Calculated properties

| formula | symmetry | case | method | remark | result |
|---|---|---|---|---|---|
| TaNbCTe(1 0 0) slab | Imm2 | film thickness 9.6 Å | vdW-DF-cx | - | near-Fermi-level density of states (DOS, window half-width ≈ 0.2 eV) 0.501 states/eV per atom |
| ordered W₀.₅Mo₀.₅ | - | slab model of the (010) surface, approx. thickness: 9 Å, orientation: {110} (parent cubic basis) | SCAN | - | near-Fermi-level density of states (DOS, window half-width ≈ 0.2 eV) 0.771 states/eV per atom |
| CsCl-type HfCo | - | - | PW91 | - | near-Fermi-level density of states (DOS, window half-width ≈ 0.2 eV) 0.889 states/eV per atom; average Fermi velocity 3.715 10⁵ m/s; highest spin moment of any atom 0.870 μ_B |
| PbBi | - | slab model of the (001) surface, roughly 13 angstroms thick | DFT-PBEsol | - | near-Fermi-level density of states (DOS, window half-width ≈ 0.2 eV) 0.602 states/eV per atom |
| NiFe(1 0 0) slab | C2/m | film thickness 16.5 Å | DFT-PBE | - | near-Fermi-level density of states (DOS, window half-width ≈ 0.2 eV) 0.987 states/eV per atom; spin polarisation near the Fermi level -66.97 %; highest spin moment of any atom 2.822 μ_B |
| MnFe₂Co₂(0 0 1) slab | Immm | film thickness 6.1 Å | r2SCAN+rVV10 | - | near-Fermi-level density of states (DOS, window half-width ≈ 0.2 eV) 0.974 states/eV per atom; spin polarisation near the Fermi level -55.70 %; highest spin moment of any atom 3.047 μ_B |
| Ti2PdZn | P4/mmm | (110) surface, 9.0 Å film | rev-vdW-DF2 | - | near-Fermi-level density of states (DOS, window half-width ≈ 0.2 eV) 1.515 states/eV per atom |
| LaPt₂GeSi | P4/nmm | - | DFT-PBEsol | - | near-Fermi-level density of states (DOS, window half-width ≈ 0.2 eV) 0.553 states/eV per atom |
| L10 MnGa(1 0 1) slab | P4/mmm | film thickness 6.5 Å | DFT-PBE | - | near-Fermi-level density of states (DOS, window half-width ≈ 0.2 eV) 0.694 states/eV per atom; spin polarisation near the Fermi level -23.94 %; highest spin moment of any atom 2.908 μ_B |
| TiSnSe₂Te₂ | Pm | 2D sheet, N = 2 layers | r2SCAN+D3(BJ) | - | near-Fermi-level density of states (DOS, window half-width ≈ 0.2 eV) 0.196 states/eV per atom |
| ZrN | - | slab model of the (101̄0) surface, ≈11 Å thick, N → P substitution at the outermost N sites | DFT (LDA) | doubtful | near-Fermi-level density of states (DOS, window half-width ≈ 0.2 eV) 0.359 states/eV per atom |
| TiNbO₄ | Cmmm | - | RPBE | - | near-Fermi-level density of states (DOS, window half-width ≈ 0.2 eV) 0.579 states/eV per atom |